DFT results

At the r2SCAN+rVV10 level, tetragonal lithium zinc gallium selenide LiZn2GaSe4 in I-4, #82 shows a formation energy from the elements of -0.92 eV atom⁻¹. At the PBEsol against the same mixture relaxed again level, rhombohedral magnesium scandium aluminum oxide Mg8Sc15AlO32 in R-3m, #166 (compare: mixture) shows a formation energy with respect to competing phases (PBEsol) of 48 meV per atom.